First-principles data

We ran r2SCAN ΔSCF on a hafnium substitutional on aluminum adjacent to a silicon substitutional on aluminum in wurtzite AlN (charge 0, atom: N with 1 Si at 1.83 Å, 2 Al at 1.85 to 1.87 Å and 1 Hf at 2.10 Å, 1.8 Å from the defect) (remark: such values missed their lab check) and found that its core-level N 1s binding-energy shift (relative to the perfect crystal) is -0.24 eV, its initial-state part of the N 1s shift (relative to the perfect crystal) is 0.12 eV and its final-state (screening) part of the N 1s shift (relative to the perfect crystal) is -0.36 eV.
We ran PBEsol ΔSCF on r2SCAN+rVV10 geometries on an N atom (bonded to 2 H and C, and to Hf of the surface; donating an H bond to O) of intact adsorbed aniline on hydroxylated monoclinic HfO2(-111), with 2.3 terminal OH, 2.3 bridging OH and 2.3 H2O per nm² (coverage 0.76 per nm²) (remark: not checked against measurements) and found that its core-level N 1s binding-energy shift (relative to N bonded to 2 H and C in gaseous aniline) is -0.34 eV.
We ran RPBE ΔSCF on r2SCAN+rVV10 geometries on an N atom (in C6H18HfN3; bonded to 2 C and Hf; one of 2 alike) of the adsorbed product of the step Hf(NMe2)4 → Hf(NMe2)3* + NMe2* on clean (111) surface of platinum (adsorbed at an areal density of 0.94/nm²) (remark: not checked against measurements; the program warned about the relaxation's electronic state; the product may have lower forms) and found that its core-level N 1s binding-energy shift (relative to N bonded to 2 C and Hf in gaseous Hf(NMe2)4, after adding the adsorbate-free surface's work function) is 0.19 eV.
We ran r2SCAN ΔSCF on r2SCAN+rVV10 geometries on an N atom (in C2H6NZr; bonded to 2 C and Zr) of the adsorbed product of the step O-H* + (O)2Zr(NMe2)2* → (O)3Zr(NMe2)* + HNMe2 (earlier: Zr(NMe2)4 binds at O-H and loses NMe2 as HNMe2, then the grafted group loses NMe2 as HNMe2 to another O-H) on amorphous SiO2 with 4.1 OH per nm² (coverage 0.69 per nm²) (remark: not checked against measurements; one small patch, and a learned potential made the glass; the surface is metastable, as it has a lower form; the product may have lower forms) and found that its core-level N 1s binding-energy shift (relative to N bonded to 2 C and Zr in gaseous Zr(NMe2)4) is 1.06 eV, its initial-state part of the N 1s shift (relative to N bonded to 2 C and Zr in gaseous Zr(NMe2)4) is 1.55 eV and its final-state (screening) part of the N 1s shift (relative to N bonded to 2 C and Zr in gaseous Zr(NMe2)4) is -0.49 eV.
We ran PBEsol ΔSCF on r2SCAN geometries on a nitrogen vacancy adjacent to an interstitial hydrogen atom in c-BN (charge +2, atom: N with 4 B at 1.48 to 1.62 Å, 2.5 Å from the defect) (remark: such values missed their lab check; the H fills the vacancy) and found that its core-level N 1s binding-energy shift (relative to the perfect crystal) is 1.56 eV.
We ran PBEsol ΔSCF on r2SCAN+rVV10 geometries on an N atom (in C6H18HfN3; bonded to 2 C and Hf; one of 3 alike) of the adsorbed product of the step N-H* + Hf(NMe2)4 → N-Hf(NMe2)3* + HNMe2 on GaN(10-10) slab with each top Ga terminated by a single NH2 and each top N by a single H (adsorbed at an areal density of 1.01/nm²) (remark: not checked against measurements; the product may have lower forms) and found that its core-level N 1s binding-energy shift (relative to N bonded to 2 C and Hf in gaseous Hf(NMe2)4) is -1.57 eV.
When an N atom (in C2H8NOSn; bonded to H, 2 C and Sn; donating an H bond to O) of the adsorbed product of the step (O)2Sn(NMe2)2* + H2O → (O)2Sn(NMe2)(OH)* + HNMe2 (earlier: Sn(NMe2)4 binds at O-H and loses NMe2 as HNMe2, then the grafted group loses NMe2 as HNMe2 to another O-H) on rutile SnO2(110) bearing terminal and bridging OH at 4.7 and 4.7 nm⁻² respectively (adsorbed at an areal density of 0.78/nm²) is calculated with r2SCAN ΔSCF on r2SCAN+rVV10 geometries (remark: not checked against measurements; one NMe2 had taken a further hydrogen beforehand, which the equation doesn't show; the product may have lower forms), the core-level N 1s binding-energy shift (relative to N bonded to 2 C and Sn in gaseous Sn(NMe2)4) is 2.22 eV, the initial-state part of the N 1s shift (relative to N bonded to 2 C and Sn in gaseous Sn(NMe2)4) is 2.85 eV and the final-state (screening) part of the N 1s shift (relative to N bonded to 2 C and Sn in gaseous Sn(NMe2)4) is -0.63 eV.
We ran r2SCAN ΔSCF on r2SCAN+rVV10 geometries on an N atom (bonded to 2 C and Ta; accepting an H bond from O; one of 3 alike) of intact adsorbed Ta(NtBu)(NMe2)3 on hydroxyl-covered (0001) face of alpha-Al2O3 bearing 15.3 bridged OH groups per square nanometre (adsorbed at an areal density of 0.73/nm²) (remark: not checked against measurements) and found that its core-level N 1s binding-energy shift (relative to N bonded to 2 C and Ta in gaseous Ta(NtBu)(NMe2)3) is -0.87 eV, its initial-state part of the N 1s shift (relative to N bonded to 2 C and Ta in gaseous Ta(NtBu)(NMe2)3) is -0.04 eV and its final-state (screening) part of the N 1s shift (relative to N bonded to 2 C and Ta in gaseous Ta(NtBu)(NMe2)3) is -0.83 eV.
When an N atom (bonded to 1 H at 1.02 Å and 2 Si at 1.70 to 1.73 Å; 0.5 Å from the defect's centre; 0.1 Å into the amorphous Si3N4 from the interface) at an N dangling bond (backed by two Si) with added H (charge +2; 0.1 Å into the amorphous Si3N4 from the interface) in a stack of Si3N4/Si(001) is calculated with HSE06 ΔSCF (remark: atoms' shifts narrowly missed their lab check; one small model of the interface; includes a wider rearrangement of the stack), the core-level N 1s binding-energy shift (relative to the same atom without the defect) is 0.75 eV.
We ran HSE06 ΔSCF on an N atom (bonded to 3 Si at 1.66 to 1.73 Å; 2.3 Å from the defect's centre; 3.9 Å into the amorphous Si3N4 from the interface at the N face (000-1) of Al0.25Ga0.75N) at an N vacancy (charge -1; 4.0 Å into the amorphous Si3N4 from the interface at the N face (000-1) of Al0.25Ga0.75N) in a stack of slab of Al0.25Ga0.75N with Si3N4-covered polar faces (remark: atoms' shifts narrowly missed their lab check; one small model of the interface; a bond of the stack has broken) and found that its core-level N 1s binding-energy shift (relative to the same atom without the defect) is -0.55 eV.
We ran r2SCAN ΔSCF on r2SCAN+rVV10 geometries on an N atom (in C10H29N5Ta; bonded to 2 C and Ta; N-C 1.45 to 1.46 Å, N-Ta 1.99 Å) of reacted Ta(NMe2)5 (split into C8H23N4Ta (on N and Si), H (on N) and C2H6N (on Si)) on bare β-Si3N4 (0001) surface (adsorbed at an areal density of 0.67/nm²) (remark: not checked against measurements; the surface is metastable, as it has a lower form; other products may be lower) and found that its core-level N 1s binding-energy shift (relative to N bonded to 2 C and Ta in gaseous Ta(NMe2)5, a mean over 5 such atoms) is 1.54 eV, its initial-state part of the N 1s shift (relative to N bonded to 2 C and Ta in gaseous Ta(NMe2)5, a mean over 5 such atoms) is 2.62 eV and its final-state (screening) part of the N 1s shift (relative to N bonded to 2 C and Ta in gaseous Ta(NMe2)5, a mean over 5 such atoms) is -1.08 eV.
We ran HSE06 ΔSCF on r2SCAN+rVV10 geometries on an N atom (in C7H11HfN; bonded to 2 C and Hf, and to Zr of the surface) of the adsorbed product of the step O-H* + O-Hf(C5H5)(NMe2)2* → (O)2Hf(C5H5)(NMe2)* + HNMe2 (earlier: HfCp(NMe2)3 binds at O-H and loses NMe2 as HNMe2) on ZrO2(-111) (monoclinic, hydroxylated, bridging OH at 4.5 nm⁻²) (adsorbed at an areal density of 0.75/nm²) (remark: not checked against measurements; the product may have lower forms) and found that its core-level N 1s binding-energy shift (relative to N bonded to 2 C and Hf in gaseous HfCp(NMe2)3, a mean over 3 such atoms) is 0.05 eV.